Computed values

1. Ni₃SrSb₂ in C2/m: r²SCAN theoretical density 7.55 g cm⁻³, formation energy ΔE_cp relative to the most competing phases 57 meV atom⁻¹, cohesive energy per atom 3.89 eV/atom, DOS(E_F) 0.59 per eV per atom
2. Ti2SiN in P63/mmc, (10-10) surface: r²SCAN H adsorption energy (r2SCAN) -0.205 eV
3. Te₂SeO₇ in Pmn2₁, substitutional Sb on the Te site (SbTe): the study of a defect (r²SCAN+rVV10, against HSE06's band edges, with one trapped carrier's self-interaction removed) defect formation energy E_f (E_F at midgap, most favorable chemical potentials) 0.72 eV
4. NiMo17N36 in R3m, (01-12) surface: r²SCAN specific surface energy 2.47 J/m^2
5. NbCrI₆ in P3̄1m: r²SCAN theoretical energy band gap 0.21 eV
6. Nb₄TaC₅ in R3̄m: r²SCAN weighted surface energy of the Wulff shape 2.38 J/m^2, Wulff area ratio A_{hkl}/A_total for the dominant form 29 %, flatness of the crystal's equilibrium form 1, elongation of the equilibrium crystal shape 1.26, sphericity of the Wulff shape 0.92, formation energy E_f of 5 nm NPs -0.429 eV/atom
7. GaIn₄Hf₂ in P4/mbm, H in an interstitial position (Hᵢ): r²SCAN binding energy E_b of one inserted H atom -0.11 eV, excess volume of the cell with one added H atom over the pristine cell 0.9 Å^3, H-induced change in net cell magnetic moment (one atom added) 0.00 μ_B
8. Rh₃LaB₂ in P6/mmm, neutral La-site vacancy (VLa), La-rich: r²SCAN energy of formation 2.86 eV